DFT results

[rev-vdW-DF2] CdPPt₅ in #123: near-Fermi-level density of states (DOS, window half-width ≈ 0.4 eV) = 0.448 states/eV per atom
[DFT-HSE06] Nb₂Ru₇Ta₂Ti₃ in #6, neutral tantalum vacancy defect (site 1 of 2), supercell of 28 atoms: near-Fermi-level density of states (DOS, window half-width ≈ 0.4 eV) = 0.401 states/eV per atom
[HISS] Cu₈Pt₂Rh in #12, neutral copper vacancy defect (site 1 of 4), supercell of 33 atoms: near-Fermi-level density of states (DOS, window half-width ≈ 0.4 eV) = 0.237 states/eV per atom
[DFT-PBEsol] Mg₂Rh₂Si in #127: near-Fermi-level density of states (DOS, window half-width ≈ 0.4 eV) = 0.405 states/eV per atom
[DFT-PBEsol] La₆RhSb₂ in #157, bismuth at the antimony position, 1 out of 6: near-Fermi-level density of states (DOS, window half-width ≈ 0.4 eV) = 1.177 states/eV per atom
[DFT-HSE06] CGe₁₅ in #1, neutral germanium vacancy defect (site 11 of 15), supercell of 32 atoms: near-Fermi-level density of states (DOS, window half-width ≈ 0.4 eV) = 0.133 states/eV per atom
[DFT-PBEsol] Ba2IrO4 in I4/mmm, Cs substituting for Ba, 25% Cs: near-Fermi-level density of states (DOS, window half-width ≈ 0.4 eV) = 0.567 states/eV per atom
[DFT-r2SCAN] AgLa₅Sn₂ in #139: near-Fermi-level density of states (DOS, window half-width ≈ 0.4 eV) = 1.024 states/eV per atom
[r2SCAN+D3(BJ)-ATM] TiNb2Si6 in C222: near-Fermi-level density of states (DOS, window half-width ≈ 0.4 eV) = 0.274 states/eV per atom
[TPSS] AgAu₂Mg₄Rh in #166, neutral antisite rhodium on the magnesium sublattice (next to 3 Ag, 4 Au, 6 Mg and 1 Rh), supercell of 32 atoms: near-Fermi-level density of states (DOS, window half-width ≈ 0.4 eV) = 0.395 states/eV per atom
[DFT-PBEsol] cubic perovskite strontium ferrate(IV) in #221: near-Fermi-level density of states (DOS, window half-width ≈ 0.4 eV) = 0.238 states/eV per atom, electron spin polarization in an energy window around E_F = -33.64 %, largest local magnetic moment (spin contribution) = 2.713 μ_B; vs experimental value: ordered moment 2.7 μB (perovskite, for Fe, 77 K, helical spin structure)
[SOGGA] V3C in Pnma: near-Fermi-level density of states (DOS, window half-width ≈ 0.4 eV) = 0.820 states/eV per atom
[DFT-r2SCAN] hexagonal Mn₃Sn in #194, zinc at the tin position, 1 out of 6: near-Fermi-level density of states (DOS, window half-width ≈ 0.4 eV) = 0.755 states/eV per atom, electron spin polarization in an energy window around E_F = -51.12 %, net spin magnetization integrated over the cell = 67.89 μ_B, largest local magnetic moment (spin contribution) = 3.885 μ_B
[DFT-r2SCAN] cubic Laves phase Co₂Yb, aluminum at the cobalt position, 1 out of 16 (remark: 4f moments left out): near-Fermi-level density of states (DOS, window half-width ≈ 0.4 eV) = 0.758 states/eV per atom, electron spin polarization in an energy window around E_F = -69.14 %, net spin magnetization integrated over the cell = 18.89 μ_B, largest local magnetic moment (spin contribution) = 1.593 μ_B
[DFT-PBEsol] Co₃MgO₆ in #12, rhodium at the cobalt position (site 1 of 2), 1 out of 9: near-Fermi-level density of states (DOS, window half-width ≈ 0.4 eV) = 0.695 states/eV per atom, electron spin polarization in an energy window around E_F = -34.96 %, net spin magnetization integrated over the cell = 2.948 μ_B, largest local magnetic moment (spin contribution) = 0.267 μ_B
[DFT-HSE06] CInNbTa in #187, neutral carbon vacancy defect, supercell of 32 atoms: near-Fermi-level density of states (DOS, window half-width ≈ 0.4 eV) = 0.335 states/eV per atom